1. tetragonal ordered Mg0.5Cd0.5Te (P4/mmm): PET-OMAD-S (machine-learned potential) frequency of the lowest Γ-point optical mode (negative values denote imaginary frequencies) 28.29 cm-1
2. beta-Ga2O3 (C2/m), at 15 GPa: PET-OMat-S (machine-learned potential) average κL at 300 K 20.06 W/(m K), isotopically pure lattice thermal conductivity κ_pure at 300 K, averaged over x, y and z 20.34 W/(m K) [experiment: Ga2O3 (β, C2/m) at ambient pressure: thermal conductivity 21 W/(m K)]
3. orthorhombic Sc5InN6 (Pmmm): r2SCAN V/N 11.6 Å^3/atom
4. tetragonal MgHg2Zn2Se5 (I-4m2): r2SCAN frequency of the lowest Γ-point optical mode (negative values denote imaginary frequencies) 20.84 cm-1, average κL at 300 K 1.481 W/(m K), lattice thermal conductivity perpendicular to the c axis at 300 K 1.812 W/(m K), isotopically pure lattice thermal conductivity κ_pure at 300 K, averaged over x, y and z 1.505 W/(m K)
5. orthorhombic Mo2Au (Fmmm): PBEsol+DMFT maximum dynamically screened moment of a d shell in the paramagnetic state 0.107 μ_B, instantaneous d-shell moment (maximum over sites) 1.762 μ_B, effective mass enhancement 1.108
6. TaVIr2O8 (Immm), +1% biaxial strain in the (001) plane: r²SCAN+rVV10 magnetic moment 0.04 μB per atom
7. Rb2K2BeAsP (R3m), -1% uniaxial strain along [11-20]: HSE06 calculated E_gap 1.49 eV
8. WSnO4 (Pnna): HSE06 (remark: doubtful: two programs disagree under PBEsol) calculated smallest direct gap 2.416 eV [experiment: WSnO4 (β (cubic), P213): band gap 2.7 eV (direct, approximate)]